We ran HSE06 on r²SCAN geometries on an In atom (bonded to 6 O; 3.94 Å from the defect) at an O vacancy (charge 0; the missing O was bonded to 2 Ga and 1 Zn; nearest metals Ga at 1.4 Å, Ga at 1.7 Å, Zn at 2.0 Å, Zn at 3.0 Å and In at 3.2 Å) in amorphous In-Ga-Zn oxide (In:Ga:Zn = 2:1:2) (remark: such values missed their lab check, which had only other elements; a learned potential made the glass) and found that its quadrupole coupling C_Q of ¹¹⁵In is -170 MHz.
When a C atom (bonded to 2 H and C, and to 3 W of the surface) of intact adsorbed (2,4-dimethylpentadienyl)(ethylcyclopentadienyl)ruthenium on bare W(110) (coverage 0.88 per nm²) is calculated with RPBE ΔSCF on r²SCAN+rVV10 geometries (remark: not checked against measurements; partly dissociated, with a bond stretched by over 18%), the core-level C 1s binding-energy shift (relative to C bonded to 2 H, C and Ru in gaseous Ru(EtCp)(dmpd), after adding the adsorbate-free surface's work function) is 0.47 eV.